DFT results

Task: estimate the one-shot HSE06 on r2SCAN+rVV10 orbitals and geometries result for free-standing TiO2 in the rutile structure (P42/mnm, (101) slab, thickness = 6 cation layers) (2×1 cell, with 1 × (3 O replaced by 2 N) on each face per 50 Å² cell) (remark: not checked against measurements; these methods wrongly put other TiO2 phases below rutile).
Answer: energy relative to the bulk rutile (P42/mnm) phase and free NH3 and H2O at 0 K 506.5 meV per cation